{"compound": "B1 SiC", "method": "G0W0 from r²SCAN", "lifetime of electrons at 2 eV by G0W0 [fs]": 6.1, "inelastic mean free path of electrons at 2 eV by G0W0 [nm]": 6.9, "inelastic mean free path of electrons at 5 eV by G0W0 [nm]": 4.2, "lifetime of holes at 2 eV by G0W0 [fs]": 4.5, "inelastic mean free path of holes at 2 eV by G0W0 [nm]": 4.7}
{"compound": "TaTiSc₃", "space_group": "No. 62", "system": "start: r²SCAN", "method": "G0W0 from r²SCAN", "lifetime of electrons at 2 eV by G0W0 [fs]": 3.3, "inelastic mean free path of electrons at 2 eV by G0W0 [nm]": 0.4, "lifetime of holes at 2 eV by G0W0 [fs]": 2.5, "inelastic mean free path of holes at 2 eV by G0W0 [nm]": 0.5, "inelastic mean free path of electrons at 5 eV by G0W0 [nm]": 0.2}
{"compound": "Y₃Te₂Se", "space_group": "No. 164", "system": "start: r²SCAN", "method": "G0W0 from r²SCAN", "lifetime of electrons at 2 eV by G0W0 [fs]": 3.4, "inelastic mean free path of electrons at 2 eV by G0W0 [nm]": 1.3, "lifetime of holes at 2 eV by G0W0 [fs]": 2.7, "inelastic mean free path of holes at 2 eV by G0W0 [nm]": 1.5, "inelastic mean free path of electrons at 5 eV by G0W0 [nm]": 0.6}
{"compound": "Cu₄CaSi₃", "space_group": "No. 123", "method": "G0W0 from r²SCAN", "lifetime of electrons at 2 eV by G0W0 [fs]": 8.0, "inelastic mean free path of electrons at 2 eV by G0W0 [nm]": 5.3, "inelastic mean free path of electrons at 5 eV by G0W0 [nm]": 2.0, "lifetime of holes at 2 eV by G0W0 [fs]": 6.8, "inelastic mean free path of holes at 2 eV by G0W0 [nm]": 2.7}
{"compound": "Ru₃NbTa₂", "space_group": "No. 51", "method": "G0W0 from r²SCAN", "lifetime of electrons at 2 eV by G0W0 [fs]": 5.5, "inelastic mean free path of electrons at 2 eV by G0W0 [nm]": 1.7, "inelastic mean free path of electrons at 5 eV by G0W0 [nm]": 0.9, "lifetime of holes at 2 eV by G0W0 [fs]": 11.0, "inelastic mean free path of holes at 2 eV by G0W0 [nm]": 3.9}
{"compound": "Cd₂Hg", "space_group": "No. 139", "method": "G0W0 from r²SCAN", "lifetime of electrons at 2 eV by G0W0 [fs]": 15.3, "inelastic mean free path of electrons at 2 eV by G0W0 [nm]": 23.0, "inelastic mean free path of electrons at 5 eV by G0W0 [nm]": 5.1, "lifetime of holes at 2 eV by G0W0 [fs]": 10.8, "inelastic mean free path of holes at 2 eV by G0W0 [nm]": 13.2}
{"compound": "PdSi₂", "space_group": "No. 225", "method": "G0W0 from r²SCAN", "lifetime of electrons at 2 eV by G0W0 [fs]": 10.0, "inelastic mean free path of electrons at 2 eV by G0W0 [nm]": 7.8, "inelastic mean free path of electrons at 5 eV by G0W0 [nm]": 2.9, "lifetime of holes at 2 eV by G0W0 [fs]": 13.3, "inelastic mean free path of holes at 2 eV by G0W0 [nm]": 11.9}
{"compound": "Pt4Zn3Al", "space_group": "I4/mmm", "method": "G0W0 from r²SCAN", "lifetime of electrons at 2 eV by G0W0 [fs]": 13.2, "inelastic mean free path of electrons at 2 eV by G0W0 [nm]": 15.8, "inelastic mean free path of electrons at 5 eV by G0W0 [nm]": 3.9, "lifetime of holes at 2 eV by G0W0 [fs]": 24.3, "inelastic mean free path of holes at 2 eV by G0W0 [nm]": 10.1}